Simulation summary

## CoCl2 (10-14), top Co atom (originally bonded to 5 Cl) carrying 1 dmae (the surface has 1 Cl fewer; dmae = 2-dimethylaminoethoxide), 1.49 nm² cell
r²SCAN+rVV10 results
atomic charge of Co from Bader analysis: 1.23 e
sum of the Bader charges of the ligands: -0.52 e
Co atom outward displacement: -0.14 Å
shortest Co-surface bond distance, d_min: 2.29 Å
number of remaining Co–surface bonds: 4